Calculated properties

crystal; space group; case; functional; remark; result
TaW3S2Se6; P-6m2; Sb substituting for Se (site 1 of 3), 1 in 18; r²SCAN; doubtful: it includes the strain energy of another functional's geometry; substitution energy 2.14 eV
SrMnSb2; P4/nmm; (101) surface, 4.1 Å film; HSE06; "not the ground state; doubtful: it includes the strain energy of another functional's geometry"; surface energy 0.52 J/m2
tetragonal NiCuTe; #129; -; HSE06; doubtful: it includes the strain energy of another functional's geometry; energy of formation -0.18 eV/atom
CuZnAs; Cmc21; S substituting for As, 1 in 8; LDA; -; density of states within about 0.4 eV of the Fermi level 0.173 states/eV per atom
orthorhombic Sn₂Ge₃C (100); #44; t_film = 7.8 Å; HISS; doubtful: it includes the strain energy of another functional's geometry; surface energy 0.67 J/m2
orthorhombic NbMo₂ReTe₈; #25; tellurium-site bismuth (Bi_Te) (site 4 of 4), 1 out of 32; HSE06; doubtful: it includes the strain energy of another functional's geometry; substitution energy 1.85 eV
tetragonal BaSr₂Sc₂O₆; #139; neutral strontium self-interstitial (Srᵢ), vs. pure elements, 33 atoms/cell; MS1; doubtful: it includes the strain energy of another functional's geometry; defect formation energy 5.38 eV
tetragonal Au₄InSnSb₂ (100); #139; t_film = 11.3 Å; PBEsol; -; work function 4.51 eV
TiMo3; -; (010) film, about 9 Å thick ({110} on the underlying cubic axes), with Nb for the outermost Ti; HSE12s+SOC; -; density of states within about 0.2 eV of the Fermi level 0.625 states/eV per atom
triclinic Sn₅Ge₂Si₉; #1; germanium-site gallium (Ga_Ge) (next to 1 Ge, 1 Si and 2 Sn), 1 out of 4; HSE06; -; computed gap between filled and empty levels 0.000 eV
Zr3Ta2C5; C2/m; (100) surface, 4.7 Å film; AM05; doubtful: it includes the strain energy of another functional's geometry; surface energy 4.48 J/m2
orthorhombic Au₈Ag₃Al₂; #65; -; r2SCAN+SOC; -; density of states within about 0.4 eV of the Fermi level 0.291 states/eV per atom
monoclinic Ca₂PdAu (010); #11; t_film = 8.9 Å; MS0; -; work function 2.99 eV
monoclinic TiV₅; #12; -; PBEsol; -; density of states within about 0.4 eV of the Fermi level 1.649 states/eV per atom
orthorhombic Ir₂Si; #62; silicon-site gold (Au_Si), 1 out of 8; MACE-MPA-0 (machine-learned potential); -; substitution energy 3.74 eV
hexagonal Ba₂PtCuSb₂; #187; neutral carbon at an interstitial site (Cᵢ), vs. pure elements, 24 atoms/cell; HSE06; doubtful: it includes the strain energy of another functional's geometry; defect formation energy 3.47 eV